We ran binary-encounter-Bethe (BEB) theory on Hartree-Fock orbitals with an ωB97M-V threshold on gaseous Mg(NHMe)2 (name: bis(methylamido)magnesium) (remark: this method missed its lab check) and found that its σ_max (total electron-impact ionization) is 14.1 Å².
We ran binary-encounter-Bethe (BEB) theory on G0W0 levels//ωB97X-D3(BJ) on gaseous SrBr (name: strontium monobromide) (remark: this method missed its lab check) and found that its σ_max (total electron-impact ionization) is 10.6 Å².
We ran binary-encounter-Bethe (BEB) theory on Hartree-Fock orbitals with an ωB97M-V threshold on gaseous TeEtCl (name: chloro(ethyl)tellurium) (remark: this method missed its lab check) and found that its σ_max (total electron-impact ionization) is 13.7 Å².
We ran binary-encounter-Bethe (BEB) theory on G0W0 levels//ωB97X-D3(BJ) on gaseous ZrCl4(OMe2) (name: tetrachloro(dimethyl ether)zirconium) (remark: not checked against measurements) and found that its σ_max (total electron-impact ionization) is 25.5 Å² and its electron impact energy at maximum σ_ion is 72 eV.
When gaseous Mo(EtCp)2H2 (name: bis(ethylcyclopentadienyl)dihydridomolybdenum) is calculated with binary-encounter-Bethe (BEB) theory on G0W0 levels//ωB97X-D3(BJ) (remark: not checked against measurements), the σ_max (total electron-impact ionization) is 44.8 Å² and the electron impact energy at maximum σ_ion is 68 eV.
When gaseous BMe(OiPr) (name: isopropoxo(methyl)boron) is calculated with binary-encounter-Bethe (BEB) theory on G0W0 levels//ωB97X-D3(BJ) (remark: this method missed its lab check), the σ_max (total electron-impact ionization) is 15.5 Å².
When gaseous BaCl2 (name: barium dichloride) is calculated with binary-encounter-Bethe (BEB) theory on Hartree-Fock orbitals with an ωB97M-V threshold (remark: this method missed its lab check; too low, as an outer core shell is left out), the σ_max (total electron-impact ionization) is 11.9 Å².
We ran binary-encounter-Bethe (BEB) theory on Hartree-Fock orbitals with an ωB97M-V threshold on gaseous SOF4 (name: thionyl tetrafluoride) (remark: this method missed its lab check) and found that its σ_max (total electron-impact ionization) is 6.99 Å².